Simulation summary

| crystal | symmetry | system | functional | remark | trap level Et − Ev (+/0) [eV] | trap depth Ec − Et (+/0) [eV] | trap level Et − Ev (0/−) [eV] | trap depth Ec − Et (0/−) [eV] |
|---|---|---|---|---|---|---|---|---|
| tetragonal Cd1 Mg2 Te5 Zn2 | I-4m2 | neodymium-for-cadmium substitution | r2SCAN+rVV10 with HSE06 band edges | 4f levels left out | 2.03 | 0.29 | 2.21 | 0.12 |